{"compound": "LiNiSbO4", "space_group": "Imma", "method": "r2SCAN", "magnetic moment [Bohr magnetons per atom]": 0.00}
{"compound": "Ca3Fe2O5I2", "space_group": "I4/mmm", "method": "r2SCAN", "magnetic moment [Bohr magnetons per atom]": 0.00}
{"compound": "CrV(BO3)2", "space_group": "R-3", "method": "PBE", "magnetic moment [Bohr magnetons per atom]": 0.50}
{"compound": "SmMg3Tl2", "space_group": "C2/m", "method": "r2SCAN", "remark": "4f moments left out", "magnetic moment [Bohr magnetons per atom]": 0.00}
{"compound": "Au3Al", "space_group": "Pm-3m", "method": "r2SCAN", "magnetic moment [Bohr magnetons per atom]": 0.00}
{"compound": "YCo2In", "space_group": "Pmma", "method": "r2SCAN", "magnetic moment [Bohr magnetons per atom]": 0.00}
{"compound": "K2PdH4", "space_group": "P4/mmm", "method": "r2SCANh", "magnetic moment [Bohr magnetons per atom]": 0.00}
{"compound": "BaF2", "space_group": "P21/m", "method": "PBE", "magnetic moment [Bohr magnetons per atom]": 0.00}
{"compound": "CsNiBr3", "space_group": "Pm-3m", "method": "r2SCAN+rVV10", "magnetic moment [Bohr magnetons per atom]": 0.00}
{"compound": "LuBrF2", "space_group": "Pmmn", "method": "HSE06+D3", "magnetic moment [Bohr magnetons per atom]": 0.00}
{"compound": "Ni2CrTiO6", "space_group": "R3", "method": "r2SCAN", "magnetic moment [Bohr magnetons per atom]": 0.20}
{"compound": "K2Cr3F9", "space_group": "Amm2", "method": "r2SCAN+U", "magnetic moment [Bohr magnetons per atom]": 0.00}
{"compound": "LaZrO2N", "space_group": "Pnma", "method": "PBE", "magnetic moment [Bohr magnetons per atom]": 0.00}
{"compound": "MnIr3Pt2Cu2", "space_group": "P4/mmm", "method": "r2SCAN", "magnetic moment [Bohr magnetons per atom]": 0.00}
{"compound": "MgNiZn2", "space_group": "Fm-3m", "method": "r2SCAN", "magnetic moment [Bohr magnetons per atom]": 0.00}
{"compound": "CsNa2MnO4", "space_group": "I-42m", "method": "r2SCAN+U", "magnetic moment [Bohr magnetons per atom]": 0.00}
{"compound": "CoNi2B2", "space_group": "C2/m", "method": "r2SCAN", "magnetic moment [Bohr magnetons per atom]": 0.00}
{"compound": "Eu3GeS4Br2", "space_group": "R3", "method": "r2SCAN+rVV10", "magnetic moment [Bohr magnetons per atom]": 2.10}
{"compound": "CsGdHgS3", "space_group": "Cmcm", "method": "r2SCAN+rVV10", "magnetic moment [Bohr magnetons per atom]": 0.00}
{"compound": "monoclinic GeAs", "space_group": "C2/m", "method": "r2SCAN+D4", "magnetic moment [Bohr magnetons per atom]": 0.00}
{"compound": "VRu2As", "space_group": "Fm-3m", "method": "PBE", "magnetic moment [Bohr magnetons per atom]": 0.47}
{"compound": "MgBe2P2", "space_group": "P-3m1", "method": "r2SCAN", "magnetic moment [Bohr magnetons per atom]": 0.00}
{"compound": "LiMn2CuAs2", "space_group": "P4222", "method": "r2SCAN", "magnetic moment [Bohr magnetons per atom]": 0.00}
{"compound": "Fr4SnPo2Se", "space_group": "Cmc21", "method": "r2SCAN+rVV10", "magnetic moment [Bohr magnetons per atom]": 0.00}
{"compound": "LiOH·3H2O", "space_group": "Pm", "method": "r2SCAN+D4", "magnetic moment [Bohr magnetons per atom]": 0.00}
{"compound": "VCo3B2", "space_group": "P6/mmm", "method": "r2SCAN", "magnetic moment [Bohr magnetons per atom]": 0.12}
{"compound": "Sr2Lu6O11", "space_group": "Cmcm", "method": "HSE06", "magnetic moment [Bohr magnetons per atom]": 0.00}
{"compound": "Na2WReO6", "space_group": "P21/c", "method": "r2SCAN+rVV10", "magnetic moment [Bohr magnetons per atom]": 0.00}
{"compound": "CsKCoO3", "space_group": "P21/m", "method": "r2SCANh", "magnetic moment [Bohr magnetons per atom]": 0.00}
{"compound": "lithium hexafluoromanganate(IV)", "space_group": "I-42d", "method": "r2SCAN", "remark": "the magnetic order is undecided", "magnetic moment [Bohr magnetons per atom]": 0.33}
{"compound": "(SCl3)(SO3Cl)", "space_group": "P3m1", "method": "r2SCAN+D4", "magnetic moment [Bohr magnetons per atom]": 0.00}
{"compound": "YCoNi4", "space_group": "P6/mmm", "method": "r2SCAN", "magnetic moment [Bohr magnetons per atom]": 0.54}